compound & symmetry & case & observed & method & result \\
\hline
Mg$_{2}$HgCdSe$_{4}$ & I-42m, No. 121 & - & - & r²SCAN+rVV10 & density 5.16 g/cm³; ΔE vs. competing phases 23 meV atom⁻¹; cohesive energy of the solid 3.01 eV/atom \\
Zr$_{27}$PTe$_{26}$ & P-6m2, No. 187 & - & - & r2SCAN meta-GGA & density 7.43 g/cm³; ΔE vs. competing phases 15 meV atom⁻¹; cohesive energy of the solid 5.05 eV/atom; density of states at the Fermi level 0.13 per eV per atom \\
Bi$_{4}$GeSe$_{7}$ & P-3m1, No. 164 & - & - & r²SCAN+rVV10 & density 7.24 g/cm³; ΔE vs. competing phases 16 meV atom⁻¹; cohesive energy of the solid 3.14 eV/atom \\
Tl$_{5}$Nb$_{2}$S$_{4}$Br$_{9}$ & Immm, No. 71 & - & - & r²SCAN+rVV10 & density 5.94 g/cm³; ΔE vs. competing phases 3 meV atom⁻¹; cohesive energy of the solid 3.50 eV/atom \\
YCu4Zn8 & I4/mmm & - & - & r2SCAN meta-GGA & density 7.78 g/cm³; ΔE vs. competing phases 14 meV atom⁻¹; cohesive energy of the solid 2.65 eV/atom; density of states at the Fermi level 0.41 per eV per atom \\
CsMo$_{3}$Cl$_{7}$ & P-31c, No. 163 & - & - & r²SCAN+U+rVV10 & density 3.80 g/cm³; ΔE vs. competing phases 272 meV atom⁻¹ \\
Ag$_{4}$Zn$_{3}$Al$_{2}$ & P-1, No. 2 & - & - & r2SCAN meta-GGA & density 8.02 g/cm³; ΔE vs. competing phases 12 meV atom⁻¹; cohesive energy of the solid 2.60 eV/atom; density of states at the Fermi level 0.21 per eV per atom \\
LaPtSn$_{2}$ & Cmcm, No. 63 & - & - & r²SCAN+rVV10 & density 9.47 g/cm³; ΔE vs. competing phases 15 meV atom⁻¹; cohesive energy of the solid 5.28 eV/atom; density of states at the Fermi level 0.38 per eV per atom \\
CsFe(SO$_{4}$)$_{2}$ & P-3, No. 147 & - & - & r²SCAN+U & density 3.43 g/cm³; ΔE vs. competing phases -42 meV atom⁻¹ \\
Ca$_{12}$Ag$_{5}$In & Immm, No. 71 & - & - & r2SCAN meta-GGA & density 3.35 g/cm³; ΔE vs. competing phases 20 meV atom⁻¹; cohesive energy of the solid 2.58 eV/atom; density of states at the Fermi level 0.63 per eV per atom \\
Sc$_{8}$Ti$_{9}$RhB$_{36}$ & R-3m, No. 166 & - & - & r2SCAN meta-GGA & density 4.31 g/cm³; ΔE vs. competing phases 25 meV atom⁻¹; cohesive energy of the solid 6.57 eV/atom; density of states at the Fermi level 0.17 per eV per atom \\
Zr$_{2}$NiP$_{2}$ & P6$_{3}$/mmc, No. 194 & - & - & r2SCAN meta-GGA & density 6.27 g/cm³; ΔE vs. competing phases -45 meV atom⁻¹; cohesive energy of the solid 5.98 eV/atom; density of states at the Fermi level 0.16 per eV per atom \\
Mg$_{2}$PdCu$_{3}$ & R-3m, No. 166 & - & - & r2SCAN meta-GGA & density 6.51 g/cm³; ΔE vs. competing phases 34 meV atom⁻¹; cohesive energy of the solid 3.47 eV/atom; density of states at the Fermi level 0.28 per eV per atom \\
Bi4Te3S3 & R3m & - & - & r²SCAN+rVV10 & density 7.17 g/cm³; ΔE vs. competing phases 15 meV atom⁻¹; cohesive energy of the solid 3.02 eV/atom \\
K$_{2}$AuI & I4$_{1}$/amd, No. 141 & - & - & r²SCAN+rVV10 & density 4.22 g/cm³; ΔE vs. competing phases 79 meV atom⁻¹; cohesive energy of the solid 2.68 eV/atom \\
Sm$_{2}$Ru$_{3}$Ge$_{5}$ & P4/mnc, No. 128 & - & - & r2SCAN meta-GGA & density 9.10 g/cm³; ΔE vs. competing phases 6 meV atom⁻¹; density of states at the Fermi level 0.29 per eV per atom \\
rhombohedral bismuth ferrite & R3c, No. 161 & - & density 8.38 g/cm³ (bulk) & r²SCAN+U+rVV10 & density 8.42 g/cm³; ΔE vs. competing phases -6 meV atom⁻¹ \\
Hf$_{2}$NiGe$_{2}$ & C2/m, No. 12 & - & - & r2SCAN meta-GGA & density 11.40 g/cm³; ΔE vs. competing phases 24 meV atom⁻¹; cohesive energy of the solid 5.76 eV/atom; density of states at the Fermi level 0.52 per eV per atom \\
GdVF$_{6}$ & Fm-3m, No. 225 & - & - & r²SCAN+U & density 3.72 g/cm³; ΔE vs. competing phases 71 meV atom⁻¹ \\
In$_{2}$SnSe & P-3m1, No. 164 & - & - & r²SCAN+rVV10 & density 5.88 g/cm³; ΔE vs. competing phases 154 meV atom⁻¹; cohesive energy of the solid 3.05 eV/atom; density of states at the Fermi level 0.21 per eV per atom \\
monoclinic lithium stannate & C2/c, No. 15 & - & density 4.98 g/cm³ (β, single crystal, X-ray density, X-ray diffraction) & r2SCAN meta-GGA & density 5.03 g/cm³; ΔE vs. competing phases -45 meV atom⁻¹; cohesive energy of the solid 4.55 eV/atom \\
strontium digermanide & P-3m1, No. 164 & - & - & r²SCAN+rVV10 & density 5.16 g/cm³; ΔE vs. competing phases -51 meV atom⁻¹; cohesive energy of the solid 3.95 eV/atom; density of states at the Fermi level 0.10 per eV per atom \\
Mg$_{2}$Si$_{2}$As$_{3}$P & C2, No. 5 & - & - & r2SCAN meta-GGA & density 3.29 g/cm³; ΔE vs. competing phases 2 meV atom⁻¹ \\
willemite (zinc silicate) & - & - & density 4 g/cm³ (willemite) & r2SCAN meta-GGA & density 4.26 g/cm³; ΔE vs. competing phases -33 meV atom⁻¹; cohesive energy of the solid 4.97 eV/atom \\
SrAg$_{2}$In$_{5}$ & Immm, No. 71 & - & - & r2SCAN meta-GGA & density 7.24 g/cm³; ΔE vs. competing phases 22 meV atom⁻¹; cohesive energy of the solid 2.70 eV/atom; density of states at the Fermi level 0.32 per eV per atom \\
La$_{2}$NiP & Cmcm, No. 63 & - & - & r2SCAN meta-GGA & density 5.78 g/cm³; ΔE vs. competing phases 37 meV atom⁻¹; cohesive energy of the solid 4.98 eV/atom; density of states at the Fermi level 0.57 per eV per atom \\
thortveitite-type magnesium pyroarsenate & - & - & density 3.982 g/cm³ (thortveitite type, directly measured density) & r2SCAN meta-GGA & density 3.98 g/cm³; ΔE vs. competing phases 1 meV atom⁻¹; cohesive energy of the solid 4.66 eV/atom \\
PaAg2 & P6/mmm & no spin & - & r²SCAN+rVV10 & density 12.12 g/cm³; cohesive energy of the solid 4.30 eV/atom; density of states at the Fermi level 0.565 per eV per atom \\
RbCO$_{2}$N$_{4}$ & C2/c, No. 15 & - & - & r²SCAN+rVV10 & density 2.84 g/cm³; ΔE vs. competing phases 663 meV atom⁻¹; cohesive energy of the solid 4.40 eV/atom \\
Sr$_{2}$CuF$_{6}$ & Cmce, No. 64 & - & Sr2CuF6 (P-4b2): density 4.29 g/cm³ (powder, direct density measurement) & r²SCAN+U+rVV10 & density 4.44 g/cm³; ΔE vs. competing phases 3 meV atom⁻¹ \\
LiCa$_{2}$Cu$_{2}$ & Cmmm, No. 65 & - & - & DFT (PBEsol) & density 3.10 g/cm³; ΔE vs. competing phases 23 meV atom⁻¹; density of states at the Fermi level 0.59 per eV per atom \\
GaSb$_{2}$Te & P4/mmm, No. 123 & - & - & r²SCAN+rVV10 & density 6.71 g/cm³; ΔE vs. competing phases 163 meV atom⁻¹; cohesive energy of the solid 2.83 eV/atom; density of states at the Fermi level 0.52 per eV per atom \\